DFT results

PBEsol on HSE06 geometries predicts that a Si dangling bond (backed by two Si and one O) with added SH (charge 0; at the Si/SiO2 interface at the channel's upper face; nearest its centre are S at 0.8 Å, H at 1.2 Å and Si at 1.5 Å) in a stack of (001) silicon with HfO2 over an interlayer of SiO2 (remark: atoms' shifts narrowly missed their lab check; one small model of the interface) has an initial-state O 1s binding-energy shift caused by the defect (one atom 3.8 Å from the defect's centre) of -0.03 eV, an initial-state O 1s binding-energy shift caused by the defect (one atom 3.9 Å from the defect's centre) of 0.08 eV, an initial-state O 1s binding-energy shift caused by the defect (one atom 4.1 Å from the defect's centre) of 0.05 eV, an initial-state Si 2p binding-energy shift caused by the defect (one atom 4.3 Å from the defect's centre) of -0.03 eV, an initial-state Si 2p binding-energy shift caused by the defect (one atom 4.4 Å from the defect's centre) of 0.08 eV and an initial-state Si 2p binding-energy shift caused by the defect (one atom 4.5 Å from the defect's centre) of 0.03 eV.